Computed values

formula  space group  case  method  remark  result
H-terminated Si(100)-(2×1) (one H per dimer atom)  -  band of the bend of SiH bonded to three Si (4 modes per cell) at the reacting site after the step Si-H* + Hf(NEt2)4 → Si-Hf(NEt2)3* + HNEt2, computational cell 1.2 nm² in area  GGA-PBEsol  the product may have lower forms  harmonic vibrational frequency (intensity-weighted average) 604 cm-1
ordered Hf0.5Zr0.5O2  Pc  Ti–F defect pair (Ti(Hf)–F(O)), polar orthorhombic phase, Hf and Zr in alternate (001) planes, charge 0, spin 1/2, on the O site with 2 Hf and 1 Zr at a mean 2.11 Å, about C1 symmetry, nucleus: Hf with 7 O at 2.02 to 2.29 Å, 3.72 Å from the atom with the most spin  HSE  hardly checked against measurements for such a metal; the isotropic part lacks core polarization  isotropic hyperfine coupling constant of ¹⁷⁷Hf -0.89 MHz; ¹⁷⁷Hf anisotropic hyperfine parameter b (A∥ = a + 2b) -0.11 MHz